Calculated properties

Task: estimate the DFT-r2SCAN result for the point defect C_O (5-fold site) in Ti4O5 (space group #87) (5% C).
Answer: density of states within about 0.4 eV of the Fermi energy 0.403 states/eV per atom

Task: estimate the v2-sregTM result for MnAlSi(001) (space group #129) (22.8 Å film).
Answer: magnetic moment 0.61 μB/atom

Q: What does PET-MAD-S 1.6 (machine-learned potential) give for NaCl-type silver(I) fluoride(001) (9.8 Å film)?
A: The surface energy γ is 0.35 J/m2.

Q: What does EAM (force field) give for MgFe2 (space group #194)?
A: The bulk modulus B is 126 GPa.

Task: estimate the DFT-PBEsol result for VAu5 (space group P2/m).
Answer: bulk modulus B 166 GPa

Task: estimate the HSE12s+SOC result for the point defect Rh_W in beta-tungsten diphosphide (1 in 12).
Answer: density of states within about 0.4 eV of the Fermi energy 0.117 states/eV per atom

Task: estimate the HISS result for the point defect Ti_Ta (site 1 of 4) in Ta5Nb2MoC8 (space group #12) (1 in 10).
Answer: density of states within about 0.4 eV of the Fermi energy 0.258 states/eV per atom

Q: What does GW (G0W0@PBEsol) give for a nanosheet of CdI2-type calcium iodide (4 layers)?
A: The calculated bandgap energy is 6.26 eV.
In the lab, bulk CaI2 (P-3m1) shows a band gap of 6.0 eV.